First-principles data

Calculations on Ba2CrPaO6 (Fm-3m) with DFT (r2SCAN) yield a formation energy per atom of -3.3 eV atom⁻¹.
Calculations on Cs1 Cu1 Mg1 Te2 (I-4m2, tetragonal) with DFT-PBE yield a formation energy per atom of -0.8 eV atom⁻¹.
Calculations on MgTa2B6 (P6/mmm) with DFT-PBE yield a formation energy per atom of -0.6 eV atom⁻¹.
With r2SCAN+rVV10, we obtain for monoclinic Cd3TeO6 a formation energy per atom of -1.4 eV atom⁻¹.
With DFT-PBEsol, we obtain for SrNiRuB2 (P4/nmm) a formation energy per atom of -0.2 eV atom⁻¹.
With r2SCAN+rVV10, we obtain for In1 Mg1 Se2 (I-4, tetragonal) a formation energy per atom of -0.8 eV atom⁻¹.
Calculations on B2 Ca1 O6 Sn1 (R-3, rhombohedral) with DFT-PBE yield a formation energy per atom of -2.4 eV atom⁻¹.
Calculations on Sb1 Se1 Th1 (P4/nmm, tetragonal) with HSEsol yield a formation energy per atom of -1.5 eV atom⁻¹.
With DFT (r2SCAN), we obtain for As4 Cr1 Li5 Mn3 (Cm, monoclinic) a formation energy per atom of -0.6 eV atom⁻¹.
With DFT (r2SCAN), we obtain for Al5 Cs2 F19 Rb2 (P4/mmm, tetragonal) a formation energy per atom of -3.6 eV atom⁻¹.
Calculations on Bi2 Cl1 Ho1 O4 (P4/mmm, tetragonal) with DFT-PBE yield a formation energy per atom of -2.0 eV atom⁻¹.
With DFT (r2SCAN), we obtain for Al8 Fe4 Mn1 (I4/mmm, tetragonal) a formation energy per atom of -0.2 eV atom⁻¹.
Calculations on WI2Br2 (Cmmm) with r2SCAN+U+rVV10 yield a formation energy per atom of -0.3 eV atom⁻¹.
With r2SCAN+rVV10, we obtain for As1 I1 Sr2 (R-3m, rhombohedral) a formation energy per atom of -1.7 eV atom⁻¹.
With DFT (r2SCAN), we obtain for Hg1 Li1 Na1 S2 (P3m1, trigonal) a formation energy per atom of -1.0 eV atom⁻¹.
With r2SCAN0, we obtain for F2 Sr1 (Pnma, orthorhombic) a formation energy per atom of -4.3 eV atom⁻¹. Experimentally, F2 Sr1 (Fm-3m) has a formation enthalpy of -289 kcal/mol (298 K).
With r2SCAN+U, we obtain for Ba1 Co2 O5 Sr1 (P4/mmm, tetragonal) a formation energy per atom of -2.0 eV atom⁻¹.
With DFT (r2SCAN), we obtain for Si6 Sr1 (Cmcm, orthorhombic) a formation energy per atom of -0.1 eV atom⁻¹.
Calculations on Co3Be2B4 (P6/mmm) with DFT (r2SCAN) yield a formation energy per atom of -0.2 eV atom⁻¹.
Calculations on B1 Be2 C1 N1 (P63/mmc, hexagonal) with hybrid DFT (HSE06) yield a formation energy per atom of -0.7 eV atom⁻¹.
With DFT-PBE, we obtain for T2-Nb5SiB2 a formation energy per atom of -0.7 eV atom⁻¹.
Calculations on Ta7V2O9 (P2/m) with DFT-PBE yield a formation energy per atom of -2.0 eV atom⁻¹.
With DFT (r2SCAN), we obtain for Cu1 Te3 Ti1 Tl1 (P21/m, monoclinic) a formation energy per atom of -0.6 eV atom⁻¹.
Calculations on Cs1 Cu1 O2 (Cmcm, orthorhombic) with DFT (r2SCAN) yield a formation energy per atom of -1.1 eV atom⁻¹.
Calculations on As1 Hg1 Tl1 (Pnma, orthorhombic) with r2SCAN+rVV10 yield a formation energy per atom of 0.0 eV atom⁻¹.
Calculations on B3 Cr1 S6 (R-3, rhombohedral) with DFT (r2SCAN) yield a formation energy per atom of -0.5 eV atom⁻¹.
With DFT-PBE, we obtain for Cl1 Cr1 S2 Sn1 (Pnma, orthorhombic) a formation energy per atom of -0.7 eV atom⁻¹.
Calculations on Ir1 Rh1 Ti6 (P2/m, monoclinic) (spin-restricted) with DFT-PBE yield a formation energy per atom of -0.5 eV atom⁻¹.
Calculations on Mg1 Mn1 N2 (Pnma, orthorhombic) with DFT (r2SCAN) yield a formation energy per atom of -0.6 eV atom⁻¹.
With DFT (r2SCAN), we obtain for VSb2 (Pnnm) a formation energy per atom of -0.1 eV atom⁻¹.
With DFT (r2SCAN), we obtain for Au4 Hf6 Rh3 Sn7 (R3, rhombohedral) a formation energy per atom of -0.6 eV atom⁻¹.
Calculations on Eu1 Na1 O4 Ti1 (P4/nmm, tetragonal) with DFT (r2SCAN) yield a formation energy per atom of -3.0 eV atom⁻¹.